Simulation summary

- Ti2AlC [P63/mmc], Cl migration by the interstitial mechanism: RPBE on rescaled r²SCAN geometries (remark: not checked against measurements; a lower path may have been missed) migration energy for three-dimensional diffusion excluding zero-point energy 4.52 eV, activation energy for three-dimensional migration including r2SCAN zero-point energy 4.51 eV
- gas-phase protonolysis ZnCl2 + CH3CH(CH3)OH → Zn(CH3CH(CH3)O)Cl + HCl: collision-limit rate theory on PW6B95-D3(BJ)//ωB97X-D3(BJ) (remark: the same calculation in ωB97M-V missed its lab check on rates; no saddle was found, and the real rate may be far lower) log10 k∞ at 100 °C (upper limit, k∞ in cm³ molecule⁻¹ s⁻¹) -22.1, log10 k∞ at 200 °C (upper limit, k∞ in cm³ molecule⁻¹ s⁻¹) -19.5, log10 k∞ at 300 °C (upper limit, k∞ in cm³ molecule⁻¹ s⁻¹) -17.9, log10 k∞ at 400 °C (upper limit, k∞ in cm³ molecule⁻¹ s⁻¹) -16.7
- 2H-WSe2 [P63/mmc], Mo on W's site next to interstitial H, 2H polytype, at the measured lattice, charge +1, Cs symmetry, local vibrational mode: the 3rd highest of 3 found about its light atoms: r2SCAN kinetic energy distribution (KED) fraction for the H atom in the defect 0.99, tilt of the defect H atom's oscillation direction away from the c-axis 0 degrees
- zinc-blende Si0.5Ge0.5, Zn substitutional on Si, an ordered alloy, charge -1, spin 1/2, about Cs symmetry, nucleus: Ge with 3 Si at 2.38 to 2.39 Å and 1 Zn at 2.50 Å, with the most spin: DD-PBE0 on HSE06 geometries (remark: probably depends on the cell's size; the isotropic part lacks core polarization) a_iso(⁷³Ge) -28.5 MHz, ⁷³Ge anisotropic hf coupling A_aniso (A∥ = A_iso + 2A_aniso) -10.1 MHz
- elementary step Ir(CH3C(O)CHC(CH2)O)(C2H4)2* → Ir(C2H4)2* + CH3C(O)CHC(CH2)O* over the Ir(100) slab: r²SCAN+rVV10//rev-vdW-DF2 (remark: this method puts whole depositions too far uphill; a bond is so stretched that an adsorbate may be little more than its pieces) ΔEr (each adsorbed species calculated separately) -1.02 eV
- polar Pca2₁ phase of ZrO2 with 6.25 cat.% Tm and compensating vacancies on 1.56% of O sites, stress-free, one quasi-random Zr30Tm2O63 cell: HSE06 (remark: not checked against measurements) a 5.276 angstrom, b 5.071 angstrom, lattice parameter c 5.109 angstrom
- the gas-phase protolysis TaI5 + CH3SH → Ta(CH3S)I4 + HI: transition-state theory with Eckart tunneling on r²SCAN-D4//ωB97X-D3(BJ) (remark: the same calculation in ωB97M-V missed its lab check on rates) log₁₀ of the rate coefficient in cm³ molecule⁻¹ s⁻¹ at 100 °C in the high-pressure limit -16.7, log₁₀ of the rate coefficient in cm³ molecule⁻¹ s⁻¹ at 200 °C in the high-pressure limit -16.3, log₁₀ of the rate coefficient in cm³ molecule⁻¹ s⁻¹ at 300 °C in the high-pressure limit -16.0, log₁₀ of the rate coefficient in cm³ molecule⁻¹ s⁻¹ at 400 °C in the high-pressure limit -15.7
- clean Cu(111) + 6.1 Br/nm², recoil ejection of CuBr from the surface, kick along the outward normal to the group CuBr as a whole with ligands that it shared with its neighbours, which has 9 Cu-Cu and 2 Br-Cu bonds to the surface and whose Cu lies 2.03 Å below the highest atom, 0.66 nm² cell at 0 K, one trajectory after a recoil of 6.232 eV: r²SCAN molecular dynamics CuBr displacement along the outward normal at t = 160.56 fs 3.51 angstrom, CuBr displacement along the outward normal at t = 195.42 fs 4.05 angstrom, CuBr displacement along the outward normal at t = 228.86 fs 4.53 angstrom, CuBr displacement along the outward normal at t = 269.75 fs 5.05 angstrom, CuBr displacement along the outward normal at t = 311.6 fs 5.51 angstrom, CuBr displacement along the outward normal at t = 371.39 fs 6.04 angstrom
- amorphous indium-gallium oxide (2:1 In:Ga), O atom (neighbours Ga at 1.88 Å (which has 4 O), Ga at 1.91 Å (4 O), In at 2.30 Å (6 O), In at 2.34 Å (6 O); 3.99 Å from the defect) at an O vacancy holding one H (charge +1; as H on metal; the missing O was bonded to 3 In and 1 Ga; nearest metals In at 2.2 Å, In at 2.2 Å, In at 2.2 Å, Ga at 2.3 Å and Ga at 4.0 Å): HSE06 on r²SCAN geometries (remark: such values missed their lab check; a learned potential made the glass) ¹⁷O quadrupolar coupling constant C_Q -4.05 MHz, quadrupole asymmetry parameter η 0.22
- AlN(0001), with three F for every four top Al atoms, C atom (bonded to 2 H, C and Zn, and to Al of the surface; C-C 1.55 Å, C-Zn 1.98 Å, C-surface Al 2.27 Å) of intact adsorbed ZnEt2, coverage 1.00 per nm²: r²SCAN on r²SCAN+rVV10 geometries (remark: the slab has an unscreened polarization field; at best metastable, as a reacted form is lower; a bond of the surface opens) ground-state q_Bader(C) -0.70 e, Bader charge on C in the core-hole state, including the charge of the hole -1.34 e, number of electrons gained by the adsorbate on core-hole formation from Bader analysis, which overestimates the charge transfer 0.21
- the reaction H2* → 2 H* on Al-terminated Al3Ti(110) precovered with 3.6 N(CH3)2 per nm², 1.4 nm² cell: harmonic transition-state theory on RPBE//rev-vdW-DF2 (remark: DFT didn't follow the whole path) log10(k1/s⁻¹), forward step, T = 200 °C 3.7, log10(k1/s⁻¹), forward step, T = 300 °C 4.9, log10(k1/s⁻¹), forward step, T = 400 °C 5.8, log10 of the reverse rate constant in s⁻¹ at 300 °C, per site at unit coverages 3.7, common logarithm of the reaction probability per surface collision from the gas phase at 300 °C, layer blocking not included -7.7
- β-Ga2O3 (C2/m) with Te on 4.17% of the Ga sites (1.6×10²¹ cm⁻³), periodic array of neutral dopants, site beside 6 O, at the undoped r2SCAN lattice, site symmetry m, no spin-orbit coupling: TASK on r²SCAN geometries (remark: not checked against measurements; another form is close in energy, and other methods may prefer it) doped-to-undoped conduction band velocity ratio at the filling level for one electron per dopant, corrected for supercell band folding 0.85, spectral weight retained by the unfolded CB at the energy that one electron per dopant would fill it to 80 %, Te-projected weight of the conduction band at the EF expected for one electron per dopant 8.0 %, wavefunction weight of the undoped conduction band on the replaced atom, at the nominal Fermi level for one electron per impurity atom 2.1 %
- AsGa, Cu substitutional on Ga neighboring a Li interstitial defect, charge -1, C3v symmetry, local vibrational mode: the 2nd highest of 2, 2-fold degenerate: PBEsol at r²SCAN's lattice harmonic wavenumber for a supercell of 64 lattice sites with single-k-point sampling 338 1/cm
- a-InGaZnO (In:Ga:Zn = 2:1:1), O atom (bonded to 2 In and 1 Zn at 1.94 to 2.17 Å), defect-free, quenched sample 8: r2SCAN (remark: such values missed their lab check; a learned potential made the glass) ¹⁷O quadrupolar coupling constant C_Q 4.49 MHz, quadrupole asymmetry parameter η 0.32
- one adsorbed Ru atom on a (111)-oriented Au substrate compressed by 3% along both in-plane directions: transition-state theory on RPBE with r²SCAN+rVV10's prefactor (remark: not checked against measurements; only a scale, as the barrier is under 3 kT) single-path hopping rate in the most favorable direction at 250 °C 1.8e+11 s⁻¹, single-path hopping rate in the most favorable direction at 400 °C 3.3e+11 s⁻¹
- amorphous gallium-zinc oxide (2:1 Ga:Zn), O atom (bonded to 2 Ga and 1 Zn; 2.84 Å from the defect) at an O vacancy holding one H (charge -1; as H on metal; the missing O was bonded to 2 Ga and 1 Zn; nearest metals Ga at 1.7 Å, Zn at 2.0 Å, Ga at 2.5 Å, Zn at 3.0 Å and Ga at 3.1 Å): LAK on r²SCAN geometries (remark: such values missed their lab check; a learned potential made the glass; metals trap two of the electrons) ¹⁷O quadrupolar coupling constant C_Q 5.21 MHz
- pristine Ni(111), Mo atom (in ClMoO2; bonded to 2 O and Cl, and to Ni of the surface) of reacted MoO2Cl2 (split into ClMoO2 (on Ni) and Cl (on Ni)), coverage 1.20 per nm²: r²SCAN on r²SCAN+rVV10 geometries (remark: other products may be lower) ground-state q_Bader(Mo) 1.88 e, Bader charge on Mo in the core-hole state, including the charge of the hole 1.44 e, spin magnetic moment localised on the molybdenum site in the ground state (GS) 0.02 Bohr magnetons, spin moment on the molybdenum atom in the core-hole final state 0.83 Bohr magnetons, number of electrons gained by the adsorbate on core-hole formation from Bader analysis, which overestimates the charge transfer 1.21
- Cl2 on fluorinated anatase TiO2(101) (5.2 terminal and 5.2 bridging F per nm²), coverage 0.86 per nm², intact: r²SCAN+rVV10 in VASP (remark: not checked against measurements) adsorption energy E_ads (negative = exothermic) -0.26 eV
- Pca2₁ HfO2 with Y on 6.25% and V on 6.25% of the cation sites, stress-free, one quasi-random Hf28Y2V2O64 cell, single domain, axis 1 the long one and 3 along the polarization as counted from fluorite: r²SCAN+rVV10 (remark: not checked against measurements) elastic constant C11 302 GPa, elastic constant C22 370 GPa, elastic constant C33 380 GPa, elastic constant C23 125 GPa, elastic constant C13 98 GPa, elastic constant C12 108 GPa
- Ge+Ce co-substituted ZrO2 with the tetragonal P42/nmc structure (cation-site fractions: 6.25% Ge, 6.25% Ce), stress-free, one quasi-random Zr28Ge2Ce2O64 cell: PBEsol (remark: not checked against measurements) mean electronic dielectric constant 5.71
- Ta(110) + 0.8 Cl nm⁻² (terrace), etch step *Ta + *Cl → TaCl(g) (the Ta is an adatom, and takes Cl from the terrace), 1.23 nm² cell: RPBE//r²SCAN+rVV10 (remark: not checked against measurements) reaction energy excluding product desorption 0.27 eV, reaction energy with the product kept adsorbed in its lowest-energy geometry found 0.46 eV
- GaSb, Sb vacancy defect neighboring a H interstitial defect, charge +2, C3v symmetry, local vibrational mode: the highest of 2, mainly a stretch of Ga-H: HSE06 at r²SCAN's lattice harmonic wavenumber for a supercell of 64 lattice sites with single-k-point sampling 1732 1/cm
- a-InGaZnO (In:Ga:Zn = 3:1:1), In atom (bonded to 4 O and 1 H; to 5 O without the defect; 2.11 Å from the defect) at an O vacancy holding one H (charge -1; as H on metal; the missing O was bonded to 4 In; nearest metals In at 2.2 Å, In at 2.3 Å, In at 2.5 Å, In at 2.6 Å and Ga at 3.5 Å): r2SCAN (remark: such values missed their lab check, which had only other elements; a learned potential made the glass; it may ionize in a larger cell; metals trap two of the electrons, and in HSE06 such forms are almost never as stable as charge +1) ¹¹⁵In quadrupolar coupling constant C_Q -295 MHz, quadrupole asymmetry parameter η 0.75
- a-InGaZnO (In:Ga:Zn = 1:3:6), Zn atom (bonded to 3 O and 1 H; to 4 O without the defect; 1.68 Å from the defect) at an O vacancy holding two H (charge +2; as one H on metal and a hydroxyl; the missing O was bonded to 4 Zn; nearest metals Zn at 1.8 Å, Zn at 2.1 Å, Zn at 2.7 Å, Zn at 2.9 Å and Ga at 3.5 Å): r2SCAN (remark: not checked against measurements; a learned potential made the glass; without the cell's charged background, about 0.2 eV higher per unit of positive charge; with the core hole its sign may differ) Zn 1s BE shift (initial state only) vs. mean Zn BE of the defect-free film 0.36 eV, initial-state Zn 1s core-level binding energy shift relative to the same atom in the defect-free structure 0.64 eV
- amorphous gallium-zinc oxide (1:5 Ga:Zn), O atom (bonded to 5 Zn; to 4 Zn without the defect; 4.00 Å from the defect) at an O vacancy holding one H (charge -1; as H on metal; the missing O was bonded to 4 Zn; nearest metals Zn at 1.9 Å, Zn at 2.0 Å, Zn at 2.1 Å, Zn at 2.2 Å and Zn at 3.4 Å): LAK on r²SCAN geometries (remark: such values missed their lab check; a learned potential made the glass; it may ionize in a larger cell; metals trap two of the electrons, and in HSE06 such forms are almost never as stable as charge +1) ¹⁷O quadrupolar coupling constant C_Q -3.09 MHz
- HfO4Si [I4_1/amd, No. 141], F substitutional on O neighboring Si on the Hf site, charge +2, spin 1/2, about C1 symmetry, nucleus: O with 1 Si at 1.57 Å and 1 Hf at 2.06 Å, 2.55 Å from the atom with the most spin: HSE06 isotropic ¹⁷O HFCC -14.6 MHz, anisotropic part b of the ¹⁷O hyperfine interaction (A∥ = a_iso + 2b) -15.8 MHz, electric quadrupole interaction constant eQV_zz/h of O-17 -3.12 MHz, η 0.88, integrated spin magnetization in the atom's Voronoi volume 0.091 electrons, s-projected spin magnetization within the atom's PAW sphere 0.003 electrons
- diamond (C), Ba substitutional, charge -2, no free-carrier scattering, 1e20 defects/cm³: HSE06 (partly with r²SCAN force constants) + T-matrix and Boltzmann transport (remark: the same calculation in r2SCAN missed its lab check on dopants that give free carriers; from a small supercell, whose images affect the defect strongly) lattice thermal conductivity reduction at room temperature 84 %, defect-induced thermal resistivity at room temperature 2.0 m K/kW
- non-crystalline HfAl2O5, one Ar atom, at one cell's lowest site, centred 2.27 Å from the nearest atom of the undisturbed glass, closest contact Ar to O 2.67 Å: r²SCAN on r²SCAN+rVV10 geometries (remark: not checked against measurements; a learned potential made the glass) incorporation energy E_inc (free-gas reference, negative means bound) 1.38 eV
- beta-Ga2O3 [C2/m, No. 12], Al substitutional on Ga neighboring a Ge substitutional on Ga, charge +1, on the Ga site with 6 O at 1.94 to 2.07 Å and the Ga site with 4 O at 1.84 to 1.87 Å: r2SCAN Bader charge of one O atom 0.8 Å from the defect center -1.37 e, mean Bader charge on the 2 O atoms in the lower-valued of 2 groups at 2.2 Å from the defect centre -1.39 e, O QTAIM charge (single atom, 2.2 Å from the defect centre, higher-valued of 2 site types there) -1.29 e, Bader charge of one Ga atom 2.7 Å from the defect center (lower value of the 2 types at that distance) 1.91 e, Ga QTAIM charge (single atom, 2.7 Å from the defect centre, higher-valued of 2 site types there) 2.00 e, O Bader charge averaged over 2 atoms located 2.9 Å from the center of the defect -1.38 e
- bare Si(100) slab with p(2×2) dimer buckling, surface Si atom (bonded to 3 Si, and to N of the adsorbate; 0.4 Å below the adsorbate-free surface's top heavy atom; one of 2 alike) beside intact adsorbed Zr(NEtMe)4, coverage 0.42 per nm²: r²SCAN+rVV10 (remark: partly dissociated, with a bond stretched by over 18%) shortest Si–Si bond 2.35 angstrom, Si-Si bond length (max) 2.38 angstrom, d(Si–N_ads) 1.85 angstrom
- NH3-mediated hydrolytic cleavage of the Si–Si bond of the silicon model cluster Si(SiH3)3-SiH3 in water, 3 further explicit waters, etchant at 1 mol/L, associative path: ωB97M-V/C-PCM//B3LYP-D4 (remark: this method missed its lab check) Gibbs free energy of the reactant complex relative to the separated reactants at 25 °C 41.5 kJ mol⁻¹, ΔG_TS1 referenced to the separate reactants (Si–O bond making and H transfer, T = 25 °C) 88.0 kJ mol⁻¹, free energy of intermediate 1 (adduct) at 25 °C with respect to the separated reactants 78.4 kJ mol⁻¹, ΔG(TS2, Si–Si cleavage) vs. separated reactants at 25 °C 112.8 kJ mol⁻¹, G(INT2) − G(separated reactants) at 25 °C (bond broken, new group on the center) 101.7 kJ mol⁻¹, Gibbs free energy of the product complex relative to the separated reactants at 25 °C -7.6 kJ mol⁻¹
- reorganized amorphous SiO2 surface with free OH sites after HCl adsorption to a coverage of 1.4 nm⁻², 1.45 nm² cell: r²SCAN+rVV10 (remark: a rebuilt layer, which a real surface needn't reach; one patch of a glass that a learned potential made) initial-state mean Bader charge of the surface oxygen atoms that go on to bond 1 added H -1.68 e, post-modification mean Bader charge of surface O bound to 1 added H -1.45 e, dbb(O–Si), mean over intact back bonds, before modification, surface O bonded to 1 added H 1.622 angstrom, mean interatomic distance along intact O–Si back bonds in the modified surface, for surface O binding 1 added H 1.610 angstrom